Computed values

* alpha-gallium oxide, Bi_Ga, 1 in 16: MACE-MPA-0+D3(BJ) (machine-learned potential) substitution energy E_sub 3.20 eV
* Al5NbNiRu5 (I-4m2), V_Al⁰ (site 2 of 3), 24-atom cell: MS0 DOS near EF (about ±0.4 eV) 0.544 states/eV per atom
* ordered GaTe0.125Se0.625S0.25 (P1), V_Ga⁰ (site 3 of 8), 32-atom cell, from the pure elements: rVV10 (remark: doubtful) energy of formation 2.12 eV
* B8Ru6Ta7 (P6/m), C_B (6-fold site), 1 in 16: PBEsol DOS near EF (about ±0.4 eV) 0.408 states/eV per atom
* Cl2CuGaI2 (P1), V_Cu⁰, 36-atom cell, from the pure elements: r2SCAN+rVV10 (remark: doubtful: it includes the strain energy of another functional's geometry) energy of formation 0.52 eV
* BaCu2GeS4 (P3121), H_i⁰, 24-atom cell, from the pure elements: LDA (remark: doubtful: it includes the strain energy of another functional's geometry) energy of formation 0.89 eV
* rhombohedral BaTiO3 (R3m), Rb substituting for Ba, 1 in 9: r2SCAN largest local magnetic moment (spin contribution) 0.044 μB
* Cd6Se5Te (P31m): PBEsol calculated minimum direct band gap 0.510 eV
* ordered Ge0.5Si2Sn0.5C2 (Cm), Bi_Ge, 1 in 5: LDA (remark: doubtful: it includes the strain energy of another functional's geometry) substitution energy E_sub 1.88 eV
* AsCoHfZr (P21/m), (001) surface, 14.0 Å film: HISS DOS near EF (about ±0.2 eV) 0.391 states/eV per atom
* Au3Co2Ti3 (P-62m), (10-10) surface, 5.9 Å film: r2SCAN surface formation energy 2.44 J/m^2
* F18Li6SiSn2 (P3): r2SCAN+D3(BJ) ΔH_mix relative to Li2SnF6 (P321) and Li2SiF6 (P321) 6.235 meV atom⁻¹
* α-NiS (P63/mmc), under -1.5% of biaxial strain in the (0001) plane: LDA DOS near EF (about ±0.4 eV) 0.660 states/eV per atom
* AgBr6Fr2La (Fm-3m): PBEsol calculated largest Eg near the Fermi energy 3.087 eV, calculated electronic gap between occupied and empty levels 3.087 eV
* Al5CoTi (P4/mmm): r2SCAN-L DOS near EF (about ±0.4 eV) 0.409 states/eV per atom
* MoN6Ta5 (P31m): HSE06 DOS near EF (about ±0.4 eV) 0.209 states/eV per atom
* Ba3Bi4Sc2 (C2/m), (010) surface, 4.9 Å film: HISS calculated band gap Eg 1.35 eV
* FeNi3 (P4/nmm), (100) surface, 7.3 Å film: BLYP DOS near EF (about ±0.2 eV) 1.374 states/eV per atom, spin polarization around the Fermi energy -78.08 %, largest local magnetic moment (spin contribution) 2.900 μB
* GeMn3Sn2 (P6/mmm), Sb_Sn, 1 in 12: SevenNet-l3i5 (machine-learned potential) substitution energy E_sub 0.16 eV
* CoPt2Ni (I4/mmm): PBEsol DOS near EF (about ±0.2 eV) 1.256 states/eV per atom, average Fermi velocity 3.071 10⁵ m/s, spin polarization around the Fermi energy -50.83 %, polycrystalline shear modulus in the Voigt-Reuss-Hill approximation 117.6 GPa, Hill-averaged Young's modulus 305.5 GPa, elastic tensor component C11 370.2 GPa
* HfTi3C2N2 (Pmmm), O substituting for N (next to 2 Hf and 4 Ti), 25% O: SCAN DOS near EF (about ±0.4 eV) 0.273 states/eV per atom
* GeMoPt2Si2, film with its surfaces parallel to the (010) planes, about 9 Å thick (on the ordered crystal's own axes): PBEsol DOS near EF (about ±0.2 eV) 0.527 states/eV per atom
* NbNi4P2 (P42/mnm), (001) surface, 3.5 Å film: r2SCAN surface formation energy 2.11 J/m^2
* L12 AgPt3: rev-vdW-DF2 DOS near EF (about ±0.4 eV) 0.879 states/eV per atom
* IrLiSiTi (F-43m), Mg_Li, 1 in 16: PBEsol substitution energy E_sub 1.73 eV
* Al2Sc (P63/mmc): r2SCAN+rVV10 DOS near EF (about ±0.4 eV) 0.549 states/eV per atom
* In5Ti2 (P4/mbm), Ag_In (site 1 of 2), 1 in 20: PBEsol+DMFT largest long-lived d-shell local moment in the paramagnetic state 0.452 μB, maximum short-time (τ = 0) d-shell moment 1.717 μB
* CuHf4Rh (P4/mmm), Rh_Hf⁰ (next to 9 Hf and 4 Rh), 24-atom cell, from the pure elements: r2SCAN energy of formation 0.24 eV
* damiaoite (In2Pt), Hf_Pt, 1 in 8: r2SCAN DOS near EF (about ±0.4 eV) 0.399 states/eV per atom
* Zr3US4Se4 (Pm): HSE06 (remark: doubtful: it includes the strain energy of another functional's geometry) formation energy from the elements -1.60 eV atom⁻¹
* InNi2SbTi2 (I-42d): PET-OMat-S (machine-learned potential) incompressibility 119 GPa
* Rh7Ru (Fm-3m), O_i⁰, 32-atom cell, Rh-rich: SCAN (remark: doubtful: it includes the strain energy of another functional's geometry) energy of formation 0.57 eV